Simulation summary

* clean ruthenium (0001) surface, reaction HfCp(NMe2)3 → C11H22HfN3* + H* (by C-H scission; HfCp(NMe2)3 = (cyclopentadienyl)tris(dimethylamido)hafnium) at a full inhibitor layer of pivalic acid (bound by tBuCOOH → C5H9O2* + ½ H2; 3.8 per nm²), less one molecule per cell,, 1.57 nm² cell: r²SCAN+rVV10 (remark: an unconfirmed saddle; the inhibitors move aside, over an unknown barrier) C–H distance of the forming or breaking bond in the activated complex 1.56 Å, H–Ru distance of the forming or breaking bond in the activated complex 1.64 Å, C–Ru distance of the forming or breaking bond in the activated complex 2.08 Å